First-principles data

## Al2 Ga1 In1 N4 [Pm], neutral Cu interstitial, 32-atom supercell, elemental reference states
PET-OMat-S+D3(BJ) (machine-learned potential) results
formation energy: 4.06 eV

## β-Sn-type InSb
LDA results
formation energy: -0.03 eV per atom
lab value: InSb (cubic, F-43m): formation enthalpy -30.5 kJ/mol (298 K)

## As3 Ga2 In1 [Cmc2_1], (110) facet, 12.0 Å thick layer
PBEsol results
electron affinity: 4.05 eV

## S1 Se1 Ti1 [P3m1], ultrathin sheet, 4-layer stack
LDA results
density of states within about 0.2 eV of the Fermi level: 0.257 states/eV per atom